[r²SCAN+rVV10] initially bare α-MoO3(010), after adsorbing 10.8 HF per nm², 1.29 nm² cell (remark: a rebuilt layer, which a real surface needn't reach; the slab may be too thin): E_VBM − E_vac for the upper half of the slab = -8.39 eV, E_LUMO − E_vac for the upper half of the slab = -5.76 eV
[r²SCAN+rVV10] anatase TiO₂(001) with 3.1 HF per nm² adsorbed on the clean surface, 1.28 nm² cell (remark: a rebuilt layer, which a real surface needn't reach; the starting surface has a lower form): E_VBM − E_vac for the upper half of the slab = -7.88 eV, E_LUMO − E_vac for the upper half of the slab = -5.14 eV
[r²SCAN+rVV10] GaN(0001) with 75% of the surface Ga atoms terminated by NH₂ and 25% by NH₃, after adsorption of 1.9 HCl/nm², 1.05 nm² cell (remark: a rebuilt layer, which a real surface needn't reach; the polar slab has an unscreened field): E_VBM − E_vac for the upper half of the slab = -5.87 eV, E_LUMO − E_vac for the upper half of the slab = -2.45 eV
[r²SCAN+rVV10] previously adsorbate-free (111) face of Cu₂O loaded with 4.8 HCl per square nanometer, 1.24 nm² cell (remark: a rebuilt layer, which a real surface needn't reach): E_VBM − E_vac for the upper half of the slab = -6.00 eV, E_LUMO − E_vac for the upper half of the slab = -4.90 eV
[r²SCAN+rVV10] bare buckled-dimer Si(100), p(2×2) cell, following HBr adsorption to 5.1 × 10¹⁴ molecules cm⁻², 1.18 nm² cell (remark: a rebuilt layer, which a real surface needn't reach; this method missed its lab check on level shifts): E_VBM − E_vac for the upper half of the slab = -5.91 eV, E_LUMO − E_vac for the upper half of the slab = -4.36 eV
[HSE06//r²SCAN+rVV10] reconstructed hydroxylated hexagonal La₂O₃(0001) with OH groups after adsorption of 5.0 HCl/nm², 1.20 nm² cell (remark: a rebuilt layer, which a real surface needn't reach): E_VBM − E_vac for the upper half of the slab = -6.73 eV, E_LUMO − E_vac for the upper half of the slab = -1.31 eV